Computed values

## Ba6Tc2N6O (#148)
LDA results
remark: doubtful: it includes the strain energy of another functional's geometry
formation energy: -1.18 eV/atom

## CoNiAgCu (#25)
r²SCAN results
formation energy: 0.27 eV/atom

## CaAl2SnO6 (#164)
MACE-MPA-0+D3(BJ) (machine-learned potential) results
formation energy: -2.66 eV/atom

## Ta2Nb2VC5 (R3m)
rMS-RPBEl results
remark: doubtful: it includes the strain energy of another functional's geometry
formation energy: -0.55 eV/atom

## WFe4 (#87)
r²SCAN results
remark: doubtful
formation energy: 0.61 eV/atom

## Y3TiCo8 (#160)
r²SCAN results
remark: doubtful
formation energy: -0.12 eV/atom

## NbRhAuZn (#119)
r²SCAN results
formation energy: -0.26 eV/atom

## HfTe (#187)
GGA-PBEsol results
formation energy: -0.75 eV/atom

## Ni2B3 (#194)
r2SCAN+rVV10 results
formation energy: 0.04 eV/atom

## GdFe4Al8 (#139)
PBE+U results
formation energy: -0.42 eV/atom

## PbSeS (#10)
GGA-PBEsol results
formation energy: -0.25 eV/atom

## SnZn4SeTe4 (I4/mmm)
PET-MAD-S 1.6 (machine-learned potential) results
formation energy: -0.29 eV/atom

## Zr2Al2C3 (#12)
OFR2 results
formation energy: -0.47 eV/atom

## TaMnRu6 (#123)
MACE-MPA-0 (machine-learned potential) results
formation energy: -0.02 eV/atom

## TaNbBi2P2 (#6)
SevenNet-l3i5 (machine-learned potential) results
remark: doubtful: it relaxed to a cell whose proportions differ from the given one's by over 8%
formation energy: -0.18 eV/atom

## NbSn3S3Se5 (Pm)
r2SCAN+rVV10 results
formation energy: -0.60 eV/atom

## BaCdTiSe4 (#11)
SevenNet-0 (machine-learned potential) results
formation energy: -1.21 eV/atom

## HfGeSi2O8 (#119)
GGA-PBEsol results
formation energy: -2.61 eV/atom

## In2AlSb2As (#156)
BEEF-vdW results
formation energy: -0.15 eV/atom

## Y2ScRu9 (#166)
r²SCAN results
formation energy: -0.11 eV/atom

## BaLaPt4 (#216)
HSE results
remark: doubtful: it includes the strain energy of another functional's geometry
formation energy: -1.03 eV/atom

## RbLi3Ga4H4 (#6)
SevenNet-0 (machine-learned potential) results
remark: doubtful: it relaxed to a cell whose proportions differ from the given one's by over 8%
formation energy: -0.20 eV/atom

## Mn2Pt3Au3 (#47)
MACE-MPA-0 (machine-learned potential) results
formation energy: -0.20 eV/atom

## TiAu2In (#123)
GGA-PBEsol results
formation energy: -0.32 eV/atom